Computed values

crystal; space group; case; theory; remark; As 3d EB(defective) − EB(pristine) in the initial-state picture for an atom 2.1 Å from the defect centre [eV]; As 3d EB(defective) − EB(pristine) in the initial-state picture for an atom 2.4 Å from the defect centre [eV]; initial-state contribution to the As 3d XPS binding-energy shift from the pristine crystal, averaged over 2 atoms 2.5 Å from the defect centre [eV]
zinc-blende GaAs; F-43m; vacancy of Ga next to interstitial H, charge -2; r2SCAN; "such values missed their lab check; one k-point can split like atoms by about 0.3 eV"; -0.26; -1.10; -1.13